Simulation summary

[HSE06] 4H-silicon carbide, Sn_{Si}-Va_{Si}, at the global minimum of its migration energy profile (remark: a rival form or path lies close; the supercell may bias an open shell's anisotropy; not checked against measurements): algebraically smallest eigenvalue of Pij, the elastic dipole tensor, in the -2 charge state with EF at the valence-band edge (positive if the crystal expands) = 14.2 eV, second-largest principal value of the elastic dipole tensor Pij at q = -2 with the Fermi level at the valence band edge (positive sign for expansion) = 15.2 eV, largest principal value of the elastic dipole tensor in charge state -2 with the Fermi level at the VBM (positive for lattice expansion) = 27.3 eV
[r2SCAN-D4//ωB97X-D3(BJ)] gas-phase dissociative electron attachment e⁻ + SiH3(CH2tBu) → SiH2(CH2tBu) + H⁻ (remark: not checked against measurements): 0 K thermochemical limit for the reaction = 3.03 eV
[r2SCAN on r2SCAN+rVV10 geometries] P-doped 2H-WS2 (P63/mmc) with 1.56% of S sites substituted (5.7×10²⁰ cm⁻³), bulk layered compound, periodic impurities in the neutral charge state, lattice vectors from r2SCAN+rVV10 before doping, SOC off (remark: not checked against measurements): penetration of the Fermi level into the valence band of the impurity-free host with as many holes in a uniform negative background = 0.356 eV
[harmonic transition-state theory on r2SCAN+rVV10//rev-vdW-DF2] reaction Rh(cod)(Cp)* → Rh(cyclo[CCHCHCHCH])(cod)* + H* on Rh(111) precovered with 5.7 NH per nm², 1.57 nm² cell, cod: 1,5-cyclooctadiene (remark: the same calculation in rev-vdW-DF2 missed its lab check on clean surfaces' barriers; the slab's lower magnetic state isn't used; may be too fast, as any rise to the separated fragments isn't counted): log10(kf/s⁻¹) at 200 °C = 6.5, log10(kf/s⁻¹) at 300 °C = 7.6, log10(kf/s⁻¹) at 400 °C = 8.4
[scalar-relativistic Hartree-Fock] isolated neutral S–Co diatomic system, zero of energy at infinitely separated atoms, lowest electronic state obtained (remark: not checked against measurements): pair potential V(r) at r = 0.5 Å = 840.6 eV, pair potential V(r) at r = 0.6 Å = 487.5 eV, pair potential V(r) at r = 0.7 Å = 280.8 eV, pair potential V(r) at r = 0.8 Å = 160.1 eV, pair potential V(r) at r = 0.9 Å = 95.68 eV, pair potential V(r) at r = 1 Å = 60.26 eV
[HSE06 + transition-state theory with a kT/h prefactor] O vacancy near the o-Hf0.5Zr0.5O2(100)/a-SiO2 interface, 5.0 Å into the amorphous SiO2 from interface 1, total charge 0, reaction: Si-Si + H2O → Si-OH + H-Si (remark: one path at one site in one model; may include a change elsewhere in the stack; the start differs between HSE06 and r2SCAN; not checked against measurements): base-10 logarithm of the zero-point-corrected forward rate in s⁻¹ at 125 °C = -4.0, base-10 logarithm of the zero-point-corrected forward rate in s⁻¹ at 400 °C = 3.2
[RPBE + harmonic transition-state theory on rescaled r2SCAN geometries and vibrations] Ta2N (ditantalum nitride) [P-31m, No. 162], fluorine hopping between interstitial positions, fastest diffusion direction, in the (001) plane, p(HF) = p(H2) = 1 bar, assuming a dilute solution and no compound formation (remark: not checked against measurements; reaching this path from the most stable site may cost more): common logarithm of the permeability coefficient in atoms per metre per second at 100 °C = -33.5, common logarithm of the permeability coefficient in atoms per metre per second at 400 °C = -10.9, common logarithm of the permeability coefficient in atoms per metre per second at 800 °C = -0.4
[LAK on r2SCAN geometries] amorphous form of InGaZnO4, O atom (bonded to 1 Ga and 2 Zn; 3.38 Å from the defect) at an O vacancy (charge 0; the missing O was bonded to 2 In, 1 Ga and 1 Zn; nearest metals In at 1.9 Å, Zn at 2.0 Å, Ga at 2.0 Å, In at 2.1 Å and Zn at 3.3 Å) (remark: such values missed their lab check; a learned potential made the glass): ¹⁷O quadrupolar coupling constant C_Q = 4.44 MHz
[harmonic transition-state theory on r2SCAN+rVV10//rev-vdW-DF2] CCC* + C* formation from the star isomer of C4* on the (211) surface of iridium, star-C4: three bare carbon atoms around a fourth (remark: the same calculation in rev-vdW-DF2 missed its lab check on barriers): 300 °C reverse rate constant per site at unit coverages, log10(k/s⁻¹) = -2.1
[r2SCAN on HSE06 geometries] beta-silicon nitride [P6_3/m, No. 176], Ta_{i} defect, charge 0, spin 1/2, about S6 symmetry, nucleus: N with 3 Si at 1.72 to 1.74 Å, 3.34 Å from the atom with the most spin, mean of 6 alike (remark: in a test radical the isotropic part was over 25% off the all-electron value): isotropic hyperfine parameter A_iso of ¹⁴N = 2.95 MHz, axial part b of the ¹⁴N hyperfine interaction (A∥ = a_iso + 2b) = 0.66 MHz
[PBE0-D3(BJ)//ωB97X-D3(BJ)] the gas-phase dissociative ionization e⁻ + GaCl(NMe3) → GaCl⁺ + NMe3 + 2 e⁻ (remark: not checked against measurements): 0 K thermochemical limit for the reaction = 10.41 eV
[transition-state theory on rev-vdW-DF2//r2SCAN+rVV10] bare Ru(0001), reaction Ru(cymene)(chd) → Ru(cymene)* + chd* (Ru(cymene)(chd) = (1,3-cyclohexadiene)(p-cymene)ruthenium) at a full inhibitor layer of acetic acid (bound by AcOH → C2H3O2* + ½ H2; 7.6 per nm²), 1.57 nm² cell, gas at 10 Pa (remark: not checked against measurements; a surface atom is drawn up, over an unknown barrier; from a constrained structure, not a true saddle; the final products' energy is unknown; the inhibitors move aside, over an unknown barrier; with estimated vibrations): lg(r_net / s⁻¹) per site, competing pathways excluded, T = 150 °C = -80.1, lg(r_net / s⁻¹) per site, competing pathways excluded, T = 250 °C = -65.3, lg(r_net / s⁻¹) per site, competing pathways excluded, T = 350 °C = -55.3
[HSE06 ΔSCF on r2SCAN+rVV10 geometries] OH-terminated α-cristobalite SiO2(101) bearing 4.9 single Si–OH groups per square nanometer, O atom (in AlCl3HHfO2; bonded to Al and Hf) of the adsorbed product of the step Al-O-H* + HfCl4 → Al-O-HfCl3* + HCl (earlier: AlMe3 monomer binds at O-H and loses Me as CH4, then H2O replaces the grafted group's Me with OH, releasing CH4 (twice)), surface concentration Γ = 0.61 nm⁻² (remark: not checked against measurements; the product may have lower forms): shift in O 1s core ionisation energy relative to oxygen attached to 2 H in H2O gas = -3.36 eV
[RPBE//rev-vdW-DF2] NiCp adsorbed on Al/Ni-terminated NiAl(110) precovered with 3.2 I per nm², 0.94 nm² cell (remark: the same calculation in rev-vdW-DF2 missed its lab check on clean surfaces): formation energy E_f with respect to solid nickel and gaseous CH4 and H2 = 6.22 eV, adsorption energy difference from the bare surface (positive if weaker) = 0.06 eV
[ωB97M-V//ωB97X-D3(BJ)] gas-phase dissociation GeH2(OH)⁺ → GeH2⁺ (as loosely held pieces) + OH (remark: not checked against measurements): D(0 K) = 4.34 eV
[HSE06] GaP (gallium phosphide), Ti_{Ga} defect, in the q = +1 charge state (remark: from a small supercell, whose images affect the defect strongly): distance between Ti and its 4 nearest P neighbours = 2.39 Å, radial force constant kr between Ti and each of its 4 nearest P neighbours = 8.2 eV/Å²
[r2SCAN ΔSCF on r2SCAN+rVV10 geometries] bare MgO (100) substrate, surface Mg atom (bonded to 5 O, and to O of the adsorbate; 0.1 Å above the adsorbate-free surface's top heavy atom; one of 2 alike) beside adsorbed atomic O, surface concentration Γ = 0.71 nm⁻²: binding energy offset of the magnesium 2p3/2 photoemission peak from the substrate's own peak = 0.83 eV, Mg 2p3/2 CLS in the initial-state approximation, relative to the substrate peak = 0.52 eV, final-state (screening) contribution to the Mg 2p3/2 binding energy shift from the substrate line = 0.31 eV
[rev-vdW-DF2] decomposition of surface-bound Ru(CO)2 to surface-bound Ru(CO) and CO on aluminum-terminated RuAl(100): ruthenium-carbon distance in the activated complex (bond being broken) = 3.40 Å, abs(ν_imag) at the TS, rigid slab = 75 cm-1, transition-state net Bader charge of the adsorbate = -3.46 e, ZPE correction to Ea,fwd = -0.06 eV
[HSE06] ZnSe (zinc selenide), Sb_{Se} defect (remark: not checked against measurements): photoluminescence linewidth at room temperature for recombination of a conduction-band electron with the defect in charge state 0 = 0.35 eV
[ωB97X-D3(BJ)] reactant complex of the gas-phase reaction Al(CH3CH(CH3)O)(CH3)2 + SiF(OSiH3)3 → Al(CH3)2F + Si(OSiH3)3(OCH(CH3)2), singlet; second reactant: a molecular model of a fluoride; surface modeled: silica: r(Si–O) for the bond made in the reaction = 1.73 Å, Mayer bond order of the Si–O bond formed in the reaction = 0.81
[LAK on r2SCAN geometries] amorphous In-Ga-Zn oxide (In:Ga:Zn = 1:1:4), H atom (neighbours Zn at 1.70 Å (which has 3 O), Zn at 1.79 Å (4 O); nearest O at 2.73 and 2.92 Å) at an O vacancy holding one H (charge +1; as H on metal; the missing O was bonded to 4 Zn; nearest metals Zn at 1.9 Å, Zn at 2.1 Å, Zn at 2.4 Å, Zn at 2.8 Å and Zn at 2.9 Å) (remark: such values missed their lab check, which had only other elements; a learned potential made the glass): electric quadrupole coupling constant C_Q of the ²H nucleus = 0.039 MHz, asymmetry parameter η of the electric field gradient tensor = 0.81
[PBEsol] rs-AlN with 25 cation% Mg and 25 cation% Hf, zero external stress, random alloy modelled by one Al24Mg12Hf12N48 SQS (remark: the same calculation in r2SCAN+rVV10 missed its lab check): ΔE relative to wurtzite = -43.3 meV per formula unit
[HSE06 on r2SCAN geometries] amorphous In-Ga oxide (In:Ga = 1:1), O atom (bonded to 2 In and 1 Ga; 2.73 Å from the defect) at an O vacancy (charge 0; the missing O was bonded to 2 In and 1 Ga; nearest metals In at 1.6 Å, In at 1.8 Å, Ga at 2.2 Å, Ga at 3.6 Å and Ga at 3.7 Å) (remark: such values missed their lab check; a learned potential made the glass): ¹⁷O quadrupolar coupling constant C_Q = 5.94 MHz
[r2SCAN-D4//ωB97X-D3(BJ)] gaseous RhCl2I: singlet–triplet gap (ES − ET) = 29.1 kJ mol⁻¹
[scalar-relativistic LDA] isolated neutral Mg–Lu diatomic system, most stable electronic state found within the spin-unrestricted approach (remark: unlike r2SCAN's): number of excess majority-spin electrons at a distance of 0.9 Å = 1, number of excess majority-spin electrons at a distance of 2 Å = 3, number of excess majority-spin electrons at a distance of 2.2 Å = 3, number of excess majority-spin electrons at a distance of 2.4 Å = 1
[CCSD(T)//ωB97X-D3(BJ)] dissociative electron attachment to gas-phase AlF3(CO) yielding F⁻ and AlF2(CO) (remark: not checked against measurements): 0 K thermochemical limit for the reaction = 3.70 eV
[HSE06 on r2SCAN geometries] amorphous 2:1:1 indium-gallium-zinc oxide, Zn atom (bonded to 4 O; 3.91 Å from the defect) at an O vacancy holding two H (charge +2; as one H on metal and a hydroxyl; the missing O was bonded to 2 In and 2 Zn; nearest metals Zn at 1.9 Å, In at 2.2 Å, In at 2.2 Å, Zn at 2.6 Å and Zn at 3.5 Å) (remark: such values missed their lab check; a learned potential made the glass; the sign means little, as η is near 1): electric quadrupole interaction constant C_Q(⁶⁷Zn) = -17.4 MHz
[harmonic transition-state theory on rev-vdW-DF2] Al(CH3)2ClI* + TiI3* -> Ti(CH3)I3* + Al(CH3)ClI* on γ-TiAl(110) with Al termination (remark: this method missed its lab check on barriers; the saddle is only one stage's, and another may be higher; the barrier may be too low, as DFT didn't follow the whole path; DFT didn't follow the whole path): common logarithm of the rate constant of the forward reaction in s⁻¹ per site, at 200 °C and unit coverages = 3.1, common logarithm of the rate constant of the forward reaction in s⁻¹ per site, at 300 °C and unit coverages = 4.6, common logarithm of the rate constant of the forward reaction in s⁻¹ per site, at 400 °C and unit coverages = 5.7, 300 °C reverse rate constant per site at unit coverages, log10(k/s⁻¹) = 2.4
[RPBE//r2SCAN+rVV10] initially bare Al(100), after adsorbing 6.3 F per nm², 1.27 nm² cell (remark: a rebuilt layer, which a real surface needn't reach; r2SCAN+rVV10 missed its lab check on level shifts): work function Φ = 5.11 eV, ΔΦ relative to the unmodified surface = 0.87 eV
[ωB97M-V//ωB97X-D3(BJ)] gas-phase electron-impact dissociative ionization CH2BrI + e⁻ → H⁺ + CHBrI + 2e⁻: 0 K thermochemical limit for the reaction = 17.57 eV
[B2GP-PLYP-D3(BJ)//ωB97X-D3(BJ)] S⁻ formation from gaseous MoSF2 by electron-induced ion-pair dissociation, leaving MoF2⁺ (remark: not checked against measurements; spin-contaminated): 0 K thermochemical limit for the reaction = 11.43 eV
[scalar-relativistic r2SCAN] isolated neutral Ar–Sb diatomic system, zero of energy at infinitely separated atoms, lowest electronic state obtained (remark: not checked against measurements): pair potential V(r) at r = 1.2 Å = 77.36 eV, pair potential V(r) at r = 1.3 Å = 53.50 eV, pair potential V(r) at r = 1.4 Å = 36.86 eV, pair potential V(r) at r = 1.5 Å = 25.39 eV, pair potential V(r) at r = 1.6 Å = 17.57 eV, pair potential V(r) at r = 1.8 Å = 8.678 eV